Task: estimate the r2SCAN+rVV10 result for Rb4Ag33Cl2 (space group P-3).
Answer: density 7.47 g/cm³, energy above competing phases 36 meV/atom, cohesive energy 3.03 eV/atom and states at Fermi level 0.24 per eV per atom

Q: What does DFT (r2SCAN) give for GaSbO4 (space group P21212)?
A: The density is 6.67 g/cm³, the energy above competing phases is 18 meV/atom and the cohesive energy is 4.57 eV/atom.
In the lab, GaSbO4 (rutile, P42/mnm) shows a density of 6.54 g/cm³.

Task: estimate the r2SCAN+U result for MnSiO3 (space group C2/c).
Answer: density 3.75 g/cm³ and energy above competing phases 5 meV/atom
In the lab, MnSiO3 (rhodonite, triclinic, P-1) shows a density of 3.72 g/cm³.

Q: What does DFT (r2SCAN) give for ScGaS3 (space group Pnma)?
A: The density is 3.04 g/cm³, the energy above competing phases is 3 meV/atom and the cohesive energy is 4.65 eV/atom.

Q: What does DFT (r2SCAN) give for Li3Mn3O8 (space group R-3m)?
A: The density is 3.93 g/cm³, the cohesive energy is 4.69 eV/atom and the states at Fermi level is 0.415 per eV per atom.

Q: What does DFT (r2SCAN) give for Lu4Ni3Si2PI (space group P-6m2)?
A: The density is 8.64 g/cm³, the energy above competing phases is 67 meV/atom, the cohesive energy is 5.12 eV/atom and the states at Fermi level is 0.47 per eV per atom.

Q: What does r2SCAN+rVV10 give for TlDySe2 (space group R-3m)?
A: The density is 7.68 g/cm³ and the energy above competing phases is -54 meV/atom.
Experiment gives TlDySe2 (R-3m) a density of 7.44 g/cm³ (α-NaFeO2 type, X-ray).

Task: estimate the DFT (r2SCAN) result for Sr2CuSF3 (space group P4/nmm).
Answer: density 4.71 g/cm³, energy above competing phases 6 meV/atom and cohesive energy 5.00 eV/atom